Calculated properties

r2SCAN+rVV10 gives Cl6CuK2Li in P21/c, No. 14 an electron effective mass of 8.20 m₀. r²SCAN gives Cu6S8WZr in F-43m, No. 216 an electron effective mass of 2.60 m₀. r²SCAN predicts that Ba2ClO3Tb in P4/nmm, No. 129 has an electron effective mass of 0.78 m₀. r²SCAN predicts that CaNa2O7P2 in P-1, No. 2 has an electron effective mass of 0.54 m₀. r2SCAN+rVV10 predicts that C7H8OS2 in Pca21, No. 29 has an electron effective mass of 5.40 m₀. r2SCAN+rVV10 gives GaGeRbSe3 in Cmcm, No. 63 an electron effective mass of 0.19 m₀. r2SCAN+rVV10 predicts that Bi3AsS6 in Cmc21 has an electron effective mass of 0.76 m₀. r2SCAN+U+rVV10 gives Br8Ga2Mn3 in C2/m, No. 12 an electron effective mass of 1.50 m₀. r2SCAN+rVV10 gives C12H20MgN2 in P-1 an electron effective mass of 7.80 m₀. r2SCAN+rVV10 gives I4N2Rb5 in P2/m, No. 10 an electron effective mass of 4.40 m₀. r²SCAN predicts that KNb13O33 in C2/m, No. 12 has an electron effective mass of 0.91 m₀. r2SCAN+rVV10 gives ErSe6Sm2Tl3 in C2/m, No. 12 an electron effective mass of 0.78 m₀. r²SCAN gives O8Sr6Zr in Fm-3m, No. 225 an electron effective mass of 0.63 m₀. r2SCAN+U predicts that Na2NiInF7 in Pnma has an electron effective mass of 0.60 m₀. r²SCAN gives CaTaO2N in P21/c an electron effective mass of 0.52 m₀. r²SCAN predicts that O6Sm3Tb in R-3, No. 148 has an electron effective mass of 0.48 m₀. r2SCAN+rVV10 predicts that In8Te12S3 in C2/c has an electron effective mass of 0.46 m₀. r2SCAN+rVV10 predicts that C18H16Cl2N2O10 in P-1, No. 2 has an electron effective mass of 6.10 m₀. r2SCAN+U predicts that BiFeO3 in C2/c, No. 15 has an electron effective mass of 3.10 m₀. r²SCAN gives Ba2MoO6Sr in Fm-3m, No. 225 an electron effective mass of 0.90 m₀. r2SCAN+rVV10 predicts that Br3ClSe in Pmn21, No. 31 has an electron effective mass of 1.50 m₀. r2SCAN+U predicts that ZnMnO3 in C2/m has an electron effective mass of 2.70 m₀. r²SCAN predicts that half-Heusler LiMgP in F-43m has an electron effective mass of 0.32 m₀. r²SCAN gives pyrite P2Pt an electron effective mass of 0.47 m₀.